Simulation summary

formula, symmetry, theory, result
GaIrMg4, "I4/mcm, #140", r2SCAN, ħω_p 5.05 eV; RMS Fermi velocity 7.24 ×10⁵ m/s; product of electrical resistivity ρ and carrier mean free path λ 14.9 ×10⁻¹⁶ Ω m²; lowest plasma frequency ωp 4.96 eV; maximum plasma energy ħω_p 5.23 eV; ρλ along the most favorable axis 13.9 ×10⁻¹⁶ Ω m²
rock salt tin antimonide, -, r2SCAN+rVV10, ħω_p 8.76 eV; RMS Fermi velocity 14.6 ×10⁵ m/s; product of electrical resistivity ρ and carrier mean free path λ 9.84 ×10⁻¹⁶ Ω m²
Sn3AuNb12, "Pmmm, #47", r2SCAN, ħω_p 2.32 eV; RMS Fermi velocity 1.72 ×10⁵ m/s; product of electrical resistivity ρ and carrier mean free path λ 17.4 ×10⁻¹⁶ Ω m²; lowest plasma frequency ωp 1.96 eV; maximum plasma energy ħω_p 2.58 eV; ρλ along the most favorable axis 15.0 ×10⁻¹⁶ Ω m²
Ni2SrP4, "Fddd, #70", r2SCAN, ħω_p 2.88 eV; RMS Fermi velocity 3.99 ×10⁵ m/s; product of electrical resistivity ρ and carrier mean free path λ 24.8 ×10⁻¹⁶ Ω m²; lowest plasma frequency ωp 2.49 eV; maximum plasma energy ħω_p 3.31 eV; ρλ along the most favorable axis 18.2 ×10⁻¹⁶ Ω m²
IrNi4Ta, "F-43m, #216", r2SCAN, ħω_p 3.40 eV; RMS Fermi velocity 3.00 ×10⁵ m/s; product of electrical resistivity ρ and carrier mean free path λ 14.4 ×10⁻¹⁶ Ω m²; current spin polarisation P 28 %
DyNi4B, P6/mmm, r2SCAN, ħω_p 3.62 eV; RMS Fermi velocity 4.13 ×10⁵ m/s; product of electrical resistivity ρ and carrier mean free path λ 16.2 ×10⁻¹⁶ Ω m²; lowest plasma frequency ωp 2.77 eV; maximum plasma energy ħω_p 4.89 eV; ρλ along the most favorable axis 9.26 ×10⁻¹⁶ Ω m²
Rh2MoV3, "Cmmm, #65", r2SCAN, ħω_p 3.31 eV; RMS Fermi velocity 2.23 ×10⁵ m/s; product of electrical resistivity ρ and carrier mean free path λ 12.1 ×10⁻¹⁶ Ω m²; lowest plasma frequency ωp 3.22 eV; maximum plasma energy ħω_p 3.48 eV; ρλ along the most favorable axis 11.1 ×10⁻¹⁶ Ω m²
Ta2NbMoB4, Amm2, r2SCAN, ħω_p 4.94 eV; RMS Fermi velocity 6.02 ×10⁵ m/s; product of electrical resistivity ρ and carrier mean free path λ 12.5 ×10⁻¹⁶ Ω m²; lowest plasma frequency ωp 4.38 eV; maximum plasma energy ħω_p 5.40 eV; ρλ along the most favorable axis 10.5 ×10⁻¹⁶ Ω m²
Au2La6N, "P21/c, #14", r2SCAN, ħω_p 1.74 eV; RMS Fermi velocity 2.04 ×10⁵ m/s; product of electrical resistivity ρ and carrier mean free path λ 35.4 ×10⁻¹⁶ Ω m²; lowest plasma frequency ωp 1.58 eV; maximum plasma energy ħω_p 1.82 eV; ρλ along the most favorable axis 32.3 ×10⁻¹⁶ Ω m²
Zn5Cu2Ni5, "C2/m, #12", r2SCAN, ħω_p 4.94 eV; RMS Fermi velocity 5.11 ×10⁵ m/s; product of electrical resistivity ρ and carrier mean free path λ 11.6 ×10⁻¹⁶ Ω m²; lowest plasma frequency ωp 3.94 eV; maximum plasma energy ħω_p 5.54 eV; ρλ along the most favorable axis 9.62 ×10⁻¹⁶ Ω m²
Rb2SbBr6, Fm-3m, r2SCAN+rVV10, ħω_p 1.54 eV; RMS Fermi velocity 2.96 ×10⁵ m/s; product of electrical resistivity ρ and carrier mean free path λ 62.9 ×10⁻¹⁶ Ω m²
Y5Pd6In11, Cmmm, r2SCAN, ħω_p 2.62 eV; RMS Fermi velocity 4.06 ×10⁵ m/s; product of electrical resistivity ρ and carrier mean free path λ 31.4 ×10⁻¹⁶ Ω m²; lowest plasma frequency ωp 1.81 eV; maximum plasma energy ħω_p 3.44 eV; ρλ along the most favorable axis 19.8 ×10⁻¹⁶ Ω m²
Zr3NiIrAuZn3, P-6, r2SCAN, ħω_p 3.18 eV; RMS Fermi velocity 3.59 ×10⁵ m/s; product of electrical resistivity ρ and carrier mean free path λ 18.8 ×10⁻¹⁶ Ω m²; lowest plasma frequency ωp 2.50 eV; maximum plasma energy ħω_p 4.22 eV; ρλ along the most favorable axis 11.0 ×10⁻¹⁶ Ω m²
Ni4CaSi2, "P42/mnm, #136", r2SCAN, ħω_p 3.59 eV; RMS Fermi velocity 3.62 ×10⁵ m/s; product of electrical resistivity ρ and carrier mean free path λ 15.4 ×10⁻¹⁶ Ω m²; lowest plasma frequency ωp 2.58 eV; maximum plasma energy ħω_p 5.04 eV; ρλ along the most favorable axis 8.47 ×10⁻¹⁶ Ω m²
Co5Mn2GeB2, "P4/mbm, #127", r2SCAN, ħω_p 2.72 eV; RMS Fermi velocity 2.47 ×10⁵ m/s; product of electrical resistivity ρ and carrier mean free path λ 17.9 ×10⁻¹⁶ Ω m²; lowest plasma frequency ωp 2.21 eV; maximum plasma energy ħω_p 3.52 eV; ρλ along the most favorable axis 10.9 ×10⁻¹⁶ Ω m²
Rh8Ca3B6, "Fmmm, #69", r2SCAN, ħω_p 3.32 eV; RMS Fermi velocity 4.60 ×10⁵ m/s; product of electrical resistivity ρ and carrier mean free path λ 21.7 ×10⁻¹⁶ Ω m²; lowest plasma frequency ωp 3.19 eV; maximum plasma energy ħω_p 3.55 eV; ρλ along the most favorable axis 19.7 ×10⁻¹⁶ Ω m²